DFT results

formula; system; method; remark; result
InGaAs2; recoiling Ga atom, single 15.7 eV PKA trajectory in CuAu-ordered zinc blende, 144-atom cell, T = 0 K, struck atom bonded to 4 As, kick [-0.61 -1 0.69] at 12° from the nearest bond, line passing 0.5 Å from the As atom 2.4 Å ahead; PBEsol on r2SCAN geometries; not checked against measurements; highest potential energy of any trajectory frame, referenced to the ideal crystal 11.17 eV
the sublimation 1/2 Mn2(C8H20O4Sb)4(s) → MnC16H40O8Sb2(g); molecular crystal, space group P-1, 1 formula unit per primitive cell; r2SCAN+rVV10//rev-vdW-DF2; the same calculation in rev-vdW-DF2 missed its lab check on differences between like compounds; "static sublimation energy without vibrational contributions 221.0 kJ/mol; estimated sublimation enthalpy ΔH_sub at 298 K (static ΔE_sub − 2RT) 216.1 kJ/mol"
(0001) face of AlN with three quarters of its outermost aluminum atoms bound to OH and the remainder to H2O; N atom (bonded to 2 C and Hf) of intact adsorbed Hf(NMe2)4, surface concentration Γ = 1.00 nm⁻²; PBEsol ΔSCF on r2SCAN+rVV10 geometries; "its lab check passed, but had no case like this; the slab has an unscreened polarization field; the surface is metastable, as it has a lower form; the slab's own field lowers the top's lines by roughly 0.55 eV against the substrate's; at best metastable, as a reacted form is lower"; "binding energy E_b of the nitrogen 1s level with respect to the vacuum level of the surface without adsorbates (calibrated to one measured line) 402.25 eV; nitrogen 1s core-electron binding energy shift (ΔCEBE) from the same level in the substrate 0.35 eV"
amorphous mixed oxide of indium, gallium and zinc in the atomic proportions 1:3:6; "O atom (bonded to 1 In and 2 Zn; to 1 Ga and 2 Zn without the defect; 2.16 Å from the defect) at an O vacancy holding one H (charge -1; as H on metal; the missing O was bonded to 1 Ga and 3 Zn; nearest metals Ga at 1.8 Å, Zn at 2.0 Å, Zn at 2.0 Å, Zn at 2.6 Å and In at 3.3 Å)"; HSE06 on r2SCAN geometries; "such values missed their lab check; a learned potential made the glass; it may ionize in a larger cell; metals trap two of the electrons, and in HSE06 such forms are almost never as stable as charge +1"; ¹⁷O quadrupolar coupling constant C_Q 3.86 MHz